We ran HSE06 on CaCuGe2O6 [C2/c] and found that its theoretical Eg^dir is 3.60 eV.
We ran HSE06 on BaCrF₆ [C2/m, no. 12] and found that its theoretical Eg^dir is 3.08 eV.